DFT results

Formula; Case; Functional; Remark; ¹¹⁵In NMR quadrupolar coupling parameter C_Q [MHz]
am-InGaZnO4; "In atom (bonded to 6 O; 3.38 Å from the defect) at an O vacancy holding one H (charge +1; as H on metal; the missing O was bonded to 1 In, 1 Ga and 1 Zn; nearest metals In at 1.9 Å, Ga at 2.3 Å, Zn at 2.4 Å, In at 2.8 Å and In at 3.4 Å)"; HSE06 on r2SCAN geometries; "such values missed their lab check, which had only other elements; a learned potential made the glass"; -219